Calculated properties

Q: What does r2SCAN+U give for the (100) surface plane of beta-VO(SO4) in Pnma, no. 62?
A: The surface energy per unit area is 0.59 J m-2.

Task: estimate the r2SCAN result for rhombohedral Bi3SbTe6(0001) surface in R3m, no. 160.
Answer: surface energy per unit area 0.04 J m-2

Task: estimate the r2SCAN result for garnet-type Li3Nd3W2O12(100) surface.
Answer: surface energy per unit area 1.38 J m-2

Task: estimate the PBEsol result for L21 Au2ZrIn(331) surface (remark: perhaps lowered by a distortion).
Answer: surface energy per unit area 1.18 J m-2